Calculated properties

We ran r²SCAN on Au substituting for Pd in Ca2PdNi3As4 in P-4m2 (1 in 4) and found that its energy of substitution is 0.79 eV.

We ran r²SCAN on Si-site Ga (Ga_Si) (next to 10 Ni) in CoNi7Si2Ge2 in Pm (substituted fraction x = 1/4) and found that its energy of substitution is 0.50 eV.